HSE06 on r2SCAN geometries gives an O atom (bonded to 4 In; 3.01 Å from the defect) at an O vacancy holding one H (charge -1; as H on metal; the missing O was bonded to 4 In; nearest metals In at 1.7 Å, In at 2.3 Å, In at 2.4 Å, In at 2.7 Å and In at 3.2 Å) in amorphous In-Ga oxide (In:Ga = 3:1) (remark: such values missed their lab check; a learned potential made the glass; it may ionize in a larger cell; metals trap two of the electrons, and in HSE06 such forms are almost never as stable as charge +1) a C_Q (e²qQ/h) of ¹⁷O of 2.23 MHz.
LAK on r2SCAN geometries predicts that an O atom (bonded to 1 Ga and 3 Zn at 1.90 to 2.23 Å) in amorphous Ga-Zn-O with Ga:Zn = 1:2 (defect-free, quenched sample 6) (remark: such values missed their lab check; a learned potential made the glass) has a C_Q (e²qQ/h) of ¹⁷O of -2.18 MHz.
r2SCAN with semicore states gives an O atom (bonded to 3 In and 1 Ga at 2.02 to 2.32 Å) in amorphous In-Ga-O with In:Ga = 1:2 (defect-free, quenched sample 5) (remark: such values missed their lab check; a learned potential made the glass; the sign means little, as η is near 1) a C_Q (e²qQ/h) of ¹⁷O of 2.05 MHz.
LAK on r2SCAN geometries predicts that an O atom (bonded to 3 In and 1 Zn at 2.01 to 2.23 Å) in amorphous In-Zn-O with In:Zn = 1:2 (defect-free, quenched sample 5) (remark: such values missed their lab check; a learned potential made the glass) has a C_Q (e²qQ/h) of ¹⁷O of 2.00 MHz.
LAK on r2SCAN geometries predicts that an O atom (bonded to 4 Zn; 3.41 Å from the defect) at an O vacancy (charge 0; the missing O was bonded to 1 In and 3 Zn; nearest metals Zn at 1.6 Å, Zn at 1.8 Å, Zn at 1.8 Å, In at 2.6 Å and Zn at 3.1 Å) in amorphous In-Zn-O with In:Zn = 1:3 (remark: such values missed their lab check; a learned potential made the glass) has a C_Q (e²qQ/h) of ¹⁷O of -2.06 MHz.
LAK on r2SCAN geometries gives an O atom (bonded to 2 In and 2 Ga; 2.52 Å from the defect) at an O vacancy holding two H (charge 0; as two H on metals; the missing O was bonded to 1 In and 2 Ga; nearest metals Ga at 2.0 Å, Ga at 2.2 Å, In at 2.7 Å, In at 3.4 Å and In at 3.6 Å) in amorphous In-Ga-Zn oxide (In:Ga:Zn = 3:1:1) (remark: such values missed their lab check; a learned potential made the glass; the sign means little, as η is near 1) a C_Q (e²qQ/h) of ¹⁷O of 2.57 MHz.
r2SCAN with semicore states predicts that an O atom (bonded to 2 In and 1 Zn at 2.00 to 2.10 Å) in amorphous In-Zn-O with In:Zn = 5:1 (defect-free, quenched sample 4) (remark: such values missed their lab check; a learned potential made the glass) has a C_Q (e²qQ/h) of ¹⁷O of 3.33 MHz.
HSE06 on r2SCAN geometries predicts that an O atom (bonded to 3 Ga; to 1 In and 3 Ga without the defect; 3.65 Å from the defect) at an O vacancy (charge +2; the missing O was bonded to 3 Ga; nearest metals Ga at 1.4 Å, Ga at 2.2 Å, Ga at 2.4 Å, Ga at 3.4 Å and Ga at 3.5 Å) in amorphous In-Ga oxide (In:Ga = 1:5) (remark: such values missed their lab check; a learned potential made the glass; the structure isn't a minimum in HSE06; includes a lasting rearrangement of the glass) has a C_Q (e²qQ/h) of ¹⁷O of 5.22 MHz.
LAK on r2SCAN geometries gives an O atom (bonded to 3 Ga; 2.75 Å from the defect) at an O vacancy with one H 3.0 Å away (charge -1; as H on metal; the missing O was bonded to 3 Ga; the metals nearest to the vacant site are Ga at 1.5 Å, Ga at 1.8 Å, Ga at 2.3 Å, Ga at 3.2 Å and Ga at 3.5 Å) in Ga2O3 in the amorphous state (remark: such values missed their lab check; a learned potential made the glass; metals trap two of the electrons) a C_Q (e²qQ/h) of ¹⁷O of 5.90 MHz.
LAK on r2SCAN geometries predicts that an O atom (bonded to 2 In and 1 Ga; 3.05 Å from the defect) at an O vacancy holding two H (charge 0; as two H on metals; the missing O was bonded to 1 In and 2 Ga; nearest metals Ga at 2.0 Å, Ga at 2.1 Å, In at 2.4 Å, In at 2.9 Å and Ga at 3.6 Å) in amorphous In-Ga-O with In:Ga = 2:1 (remark: such values missed their lab check; a learned potential made the glass) has a C_Q (e²qQ/h) of ¹⁷O of 4.35 MHz.
r2SCAN with semicore states gives an O atom (bonded to 1 In, 1 Ga and 1 Zn at 1.83 to 2.09 Å) in amorphous In-Ga-Zn-O (In:Ga:Zn = 5:1:6) (defect-free, quenched sample 5) (remark: such values missed their lab check; a learned potential made the glass) a C_Q (e²qQ/h) of ¹⁷O of 4.70 MHz.
HSE06 on r2SCAN geometries predicts that an O atom (bonded to 3 In and 1 Ga; 3.21 Å from the defect) at an O vacancy holding one H (charge -1; as H on metal; the missing O was bonded to 1 In and 2 Zn; nearest metals Zn at 1.8 Å, In at 1.9 Å, Zn at 1.9 Å, In at 3.1 Å and Ga at 3.5 Å) in amorphous In-Ga-Zn-O (In:Ga:Zn = 3:1:2) (remark: such values missed their lab check; a learned potential made the glass; it may ionize in a larger cell; metals trap two of the electrons, and in HSE06 such forms are almost never as stable as charge +1) has a C_Q (e²qQ/h) of ¹⁷O of -3.07 MHz.